{"formula": "trigonal Ba3BiFe2O8", "sg": "P-3m1", "xc": "r2SCAN+U", "bulk elastic modulus [GPa]": 86}